1. CrWCuGa (space group P4mm), at 12 GPa: GGA-PBE net magnetic moment 0.00 μB/atom
2. Co3Ag (space group P-6m2), on the lattice of Co3Pd: GGA-PBE net magnetic moment 1.17 μB/atom